the gas-phase ion-pair formation e⁻ + RhBr(CO)3 → RhBr(CO)2⁻ + CO⁺ + e⁻ was studied in PBE0-D3(BJ)//ωB97X-D3(BJ) (remark: not checked against measurements), where its thermodynamic threshold energy at 0 K equals 13.11 eV.

Within PBE0-D3(BJ)//ωB97X-D3(BJ), the gas-phase dissociative electron attachment e⁻ + CFI3 → CI3 + F⁻ (remark: not checked against measurements) is found to have a thermodynamic threshold energy at 0 K of 0.86 eV.

the gas-phase dissociative electron attachment e⁻ + SnCl3(StBu) → SnCl3 + StBu⁻ was studied in PBE0-D3(BJ)//ωB97X-D3(BJ) (remark: not checked against measurements), where its thermodynamic threshold energy at 0 K equals 0.86 eV.

Within B2GP-PLYP-D3(BJ)//ωB97X-D3(BJ), ion-pair production in the gas phase (e + AsFCl2 → AsCl2⁺ + F⁻ + e) (remark: not checked against measurements) is found to have a thermodynamic threshold energy at 0 K of 9.73 eV.

the electron-induced heterolytic cleavage GeOI2 → GeOI⁺ + I⁻ with isomerization of the cation in the gas phase was studied in ωB97M-V//ωB97X-D3(BJ) (remark: not checked against measurements), where its thermodynamic threshold energy at 0 K equals 7.00 eV.

the gas-phase dissociative electron attachment e⁻ + Ga(vinyl) → Ga + C2H3⁻ was studied in PBE0-D3(BJ)//ωB97X-D3(BJ) (remark: not checked against measurements), where its thermodynamic threshold energy at 0 K equals 2.43 eV.

Within PBE0-D3(BJ)//ωB97X-D3(BJ), the gas-phase electron-impact dissociative ionization SOBr + e⁻ → O⁺ + SBr + 2e⁻ (remark: not checked against measurements) is found to have a thermodynamic threshold energy at 0 K of 18.51 eV.

Within ωB97M-V//ωB97X-D3(BJ), the gas-phase dissociative electron attachment e⁻ + FSO3H → HOSFO⁻ (as loosely held pieces) + O (parent molecule: fluorosulfonic acid) (remark: not checked against measurements) is found to have a thermodynamic threshold energy at 0 K of 2.20 eV.

the gas-phase dissociative electron attachment e⁻ + YH2(NH2) → YH(NH2) + H⁻ was studied in PBE0-D3(BJ)//ωB97X-D3(BJ) (remark: not checked against measurements), where its thermodynamic threshold energy at 0 K equals 2.32 eV.

Within ωB97M-V//ωB97X-D3(BJ), dissociative electron attachment to gas-phase LuCl yielding Cl⁻ and Lu (remark: not checked against measurements; includes a large, rough spin-orbit shift; an atom's spin-orbit lowering may be too small) is found to have a thermodynamic threshold energy at 0 K of 2.06 eV.

the gas-phase dissociative ionization e⁻ + AlMe(OSiH3) → AlMe⁺ + SiH3O + 2 e⁻ was studied in CCSD(T)//ωB97X-D3(BJ) (remark: not checked against measurements), where its thermodynamic threshold energy at 0 K equals 12.14 eV.

the gas-phase ion-pair formation e⁻ + ClO3F → ClO2F⁺ (as loosely held pieces) + O⁻ + e⁻ was studied in CCSD(T)//ωB97X-D3(BJ) (remark: not checked against measurements), where its thermodynamic threshold energy at 0 K equals 13.06 eV.

Within PBE0-D3(BJ)//ωB97X-D3(BJ), the process CrF(g) + e⁻ → Cr⁺(g) + F(g) + 2e⁻ (remark: not checked against measurements) is found to have a thermodynamic threshold energy at 0 K of 11.82 eV.

Within PBE0-D3(BJ)//ωB97X-D3(BJ), the gas-phase dissociative ionization e⁻ + SiMe3(vinyl) → SiMe2(vinyl) + CH3⁺ + 2 e⁻ (remark: not checked against measurements) is found to have a thermodynamic threshold energy at 0 K of 13.68 eV.

Within ωB97M-V//ωB97X-D3(BJ), the gas-phase dissociative electron attachment e⁻ + C3F3 → CF2C⁻ + CF (parent molecule: trifluoropropargyl radical) (remark: not checked against measurements) is found to have a thermodynamic threshold energy at 0 K of 2.94 eV.

the gas-phase dissociative electron attachment e⁻ + AlMe(dmae) → AlMe + dmae⁻ (dmae: 2-dimethylaminoethoxo) was studied in B2GP-PLYP-D3(BJ)//ωB97X-D3(BJ) (remark: not checked against measurements), where its thermodynamic threshold energy at 0 K equals 2.38 eV.